Within PBEsol, Mg2GeSiN4 [I-4] (at 10 GPa) is found to have a hole eff. mass (directional harmonic avg.) of 1.284 mₑ.

Within GLLB-SC, C$_6$Si$_5$Sn [P3m1, #156] (+2.4% biaxial strain in the (0001) plane, other dimensions held) is found to have a hole eff. mass (directional harmonic avg.) of 0.700 mₑ.

As$_2$Mg$_4$O$_9$ [P-3c1, #165] (P-3c1 order with 67% unlike pairs) was studied in PBE, where its volume per atom equals 10.2 Å³/atom.

simple cubic tin was studied in PBE, where its average DOS within approximately ±0.4 eV of the Fermi level equals 0.546 states/eV per atom and its largest normal-mode wavenumber at the simulation cell's Brillouin-zone center equals 103.9 1/cm.

the magnesium tin arsenide MgSnAs$_2$ [P3m1, #156] was studied in revPBE (remark: doubtful), where its G$_{Hill}$ equals 16.77 GPa, its VRH-averaged elastic modulus E equals 44.07 GPa, its c$_{11}$ equals 69.39 GPa, its c$_{12}$ equals 37.28 GPa, its c$_{13}$ equals 19.61 GPa and its c$_{33}$ equals 66.80 GPa.

CoNi3GeSi3 [Pm] (on the lattice of PdNi3GeSi3) was studied in BLYP, where its average DOS within approximately ±0.2 eV of the Fermi level equals 0.383 states/eV per atom.

Within PBEsol, MgTa2O6 [P42/mnm] (-0.8% uniaxial strain along [001]) (remark: doubtful: the k-points may have missed a band edge, or a crossing of bands) is found to have an electron effective mass m* of 1.31 mₑ.

Within PBEsol, titanium dioxide(B) [C2/m, #12] (-2% uniaxial strain along [010]) (remark: doubtful) is found to have a hole eff. mass (directional harmonic avg.) of 3.407 mₑ. Experiment gives unstrained TiO2 (anatase, I41/amd) a hole mass of 0.8 m_e.

IrCu intermetallic [P6$_3$/mmc, #194] was studied in SevenNet-l3i5 (machine-learned potential), where its c$_{44}$ equals 45.56 GPa, its Poisson's ratio (Voigt–Reuss–Hill average) equals 0.360, its longitudinal wave velocity of the polycrystalline aggregate equals 4.639 km s⁻¹, its aggregate shear-wave velocity V$_S$ equals 2.168 km s⁻¹ and its Debye temperature derived from elastic moduli equals 304.1 K.

A sheet of Ba3SnO4 was studied in PBE, where its average distance from each atom to its closest neighbor equals 2.367 Å, its separation of the outermost nuclei along the surface normal equals 2.886 Å, its a equals 5.264 Å, its unit cell dimension b equals 5.501 Å and its mean distance d$_{avg}$ of the 5 nearest atoms from the Ba site equals 2.690 Å.

ordered InSe$_{0.75}$S$_{0.25}$ [Cm, #8] (+3% biaxial strain in the (100) plane, other dimensions held) was studied in PET-MAD-S 1.6+D3(BJ) (machine-learned potential), where its ΔE vs. the undeformed cell equals 15.05 meV per atom and its average in-plane normal stress (+ tensile, − compressive) equals 2.547 GPa.

Within PET-OMat-S (machine-learned potential), Co$_2$RhAl intermetallic [Immm, #71] (remark: without LO-TO splitting) is found to have a highest phonon wavenumber at q = 0 (without LO–TO splitting) of 364 1/cm.

niobium disulfide (NbS$_2$) [P6$_3$/mmc, #194] was studied in PBE+D3(BJ), where its average DOS within approximately ±0.2 eV of the Fermi level equals 0.848 states/eV per atom, its polarization-averaged intraband plasma energy equals 3.371 eV, its in-plane Drude plasma frequency equals 3.671 eV, its ħω_p,c equals 2.671 eV, its ρ$_{0λ}$ averaged over transport directions equals 13.58 10⁻¹⁶ Ω m² and its ab-plane ρ × λ equals 10.82 10⁻¹⁶ Ω m².

Within PBE, the calcium magnesium zinc nitride CaMgZnN$_2$ [P2/c, #13] is found to have a hole eff. mass (directional harmonic avg.) of 0.410 mₑ, a G$_{Hill}$ of 74.55 GPa, a VRH-averaged elastic modulus E of 182.1 GPa, a Poisson's ratio (Voigt–Reuss–Hill average) of 0.221 and a longitudinal wave velocity of the polycrystalline aggregate of 7.194 km s⁻¹.

Within LDA, a two-dimensional crystal of GeS$_4$Sc$_2$ (remark: doubtful) is found to have a workfunction of 5.93 eV.

Within rev-vdW-DF2, PdBrCl [Cc] (-1% uniaxial strain along [100]) is found to have a calculated lowest direct bandgap of 1.039 eV.

Within PBE, the iron nickel silicide Fe$_3$Ni$_3$Si$_2$ [Pmmm, #47] (+2% biaxial strain in the (100) plane) is found to have an a of 3.337 Å, a unit cell dimension b of 3.712 Å, a lattice parameter c of 7.255 Å, a ρ of 7.385 g cm⁻³, an average distance from each atom to its closest neighbor of 2.456 Å and a shortest Fe–X distance (X in the first shell) of 2.448 Å.

MnCo$_7$ intermetallic [Cmm2, #35] (+3% uniaxial strain along [100], other dimensions held) was studied in PBE, where its average DOS within approximately ±0.2 eV of the Fermi level equals 1.182 states/eV per atom, its spin polarisation of the electronic states near the Fermi level equals -45.60 %, its largest atomic spin magnetic moment equals 2.879 μ_B, its ΔE vs. the undeformed cell equals 8.577 meV per atom and its longitudinal stress in uniaxial tension (+) or compression (−) equals 7.717 GPa.

Within HSE06@PBE, the lithium zirconium tungsten oxide Li$_2$ZrWO$_6$ [R3, #146] (-1.5% biaxial strain in the (0001) plane, other dimensions held) is found to have a calculated band gap of 5.11 eV.

Within PBE, the platinum nickel silicide PtNi$_3$Si$_4$ [Pm, #6] (+1.5% biaxial strain in the (001) plane) is found to have an average DOS within approximately ±0.2 eV of the Fermi level of 0.275 states/eV per atom, a ΔE vs. the undeformed cell of 4.931 meV per atom and an average in-plane normal stress (+ tensile, − compressive) of 4.005 GPa.

Within SevenNet-0 (machine-learned potential), Co$_3$Pt$_2$Ni$_3$ intermetallic [Pm, #6] is found to have a G$_{Hill}$ of 79.81 GPa and a VRH-averaged elastic modulus E of 217.4 GPa.

Al₁₂MoTaTi₂ [No. 123] was studied in EAM (force field) (remark: doubtful: it relaxed to a cell whose proportions differ from the given one's by over 8%; without LO-TO splitting), where its highest phonon wavenumber at q = 0 (without LO–TO splitting) equals 285 1/cm.

Within PBE+D3(BJ), ordered In$_{0.25}$Ga$_{0.75}$Te$_{0.375}$Se$_{0.625}$ [P3m1, #156] (+3.6% shear strain between [1-100] and [0001]) is found to have a ΔE vs. the undeformed cell of 1.038 meV per atom and a shear stress of 0.308 GPa.

TaNb2CN2 [P-6m2] was studied in PBEsol, where its a equals 2.961 Å, its lattice parameter c equals 8.559 Å, its ρ equals 10.40 g cm⁻³, its average distance from each atom to its closest neighbor equals 2.210 Å, its shortest N–X distance (X in the first shell) equals 2.202 Å and its longest center-to-vertex distance in the N coordination polyhedron equals 2.259 Å.